Simulation summary

| Crystal | Case | Functional | Remark | Result |
|---|---|---|---|---|
| low-density amorphous InGaZnO4 (5.24 g/cm³) | Zn atom (neighbours O at 1.91, 1.98, 2.01 and 2.09 Å; nearest metal Zn at 3.11 Å; 2.3 Å from the defect) at an O vacancy (charge +2; the missing O was bonded to 2 In and 1 Zn; nearest metals In at 2.0 Å, In at 2.1 Å, Zn at 2.3 Å, Ga at 3.1 Å and Zn at 3.2 Å) | r²SCAN ΔSCF | not checked against measurements; a learned potential made the glass; includes a lasting rearrangement of the glass; without the cell's charged background, about 0.2 eV higher per unit of positive charge | Zn 2p chemical shift in binding energy, referenced to the average of all Zn sites in the defect-free film 0.12 eV |
| amorphous phase of In-Ga-Zn-O with 1:1:2 cation stoichiometry | Zn atom (with a share of the trapped electrons; neighbours O at 1.95, 2.03 and 2.03 Å; nearest metal Zn at 2.40 Å; 1.72 Å from the defect) at an O vacancy (charge 0; the missing O was bonded to 1 In, 1 Ga and 2 Zn; nearest metals Zn at 1.6 Å, Zn at 1.7 Å, In at 2.1 Å, Ga at 2.9 Å and Ga at 3.7 Å) | HSE06 ΔSCF on r²SCAN geometries | not checked against measurements; a learned potential made the glass; includes a lasting rearrangement of the glass | Zn 2p chemical shift in binding energy, referenced to the average of all Zn sites in the defect-free film -0.46 eV |
| ZnO | Sb substitutional on Zn (SbZn), charge +1, atom: Zn with 4 O at 1.95 to 2.08 Å, 3.5 Å from the defect | HSE06 ΔSCF on r²SCAN geometries | such values missed their lab check, which had only other elements | Zn 2p XPS chemical shift relative to the defect-free host 0.69 eV |